| Crystal | Symmetry | Functional | Result |
|---|---|---|---|
| Sc₃Mn₃S₈ | C2/m, No. 12 | r2SCAN shifted to the HSE06 gap | refractive index in the long-wavelength limit 2.87; ε_inf 8.23; refractive index at 589 nm 2.64; long-wavelength birefringence 0.270; refractive-index anisotropy at 589 nm 0.195; energy at which direct absorption first reaches 1 per micrometre 1.16 eV |
| BiFrTe₂ | R-3m, No. 166 | r2SCAN shifted to the HSE06 gap + spin-orbit coupling | refractive index in the long-wavelength limit 3.60; ε_inf 12.9; refractive index at 589 nm 4.06; long-wavelength birefringence 0.570; refractive-index anisotropy at 589 nm 0.088; energy at which direct absorption first reaches 1 per micrometre 1.03 eV |
| PbLu₂At₂ | P-3m1, No. 164 | r2SCAN+rVV10 shifted to the HSE06 gap | refractive index in the long-wavelength limit 3.35; ε_inf 11.2; refractive index at 589 nm 2.43; long-wavelength birefringence 0.606; refractive-index anisotropy at 589 nm 1.624; energy at which direct absorption first reaches 1 per micrometre 1.14 eV |
| fluorophenol | P2₁, No. 4 | r2SCAN+rVV10 shifted to the HSE06 gap | refractive index in the long-wavelength limit 1.75; ε_inf 3.05; refractive index at 589 nm 1.79; long-wavelength birefringence 0.276; refractive-index anisotropy at 589 nm 0.305; Abbe number 25 |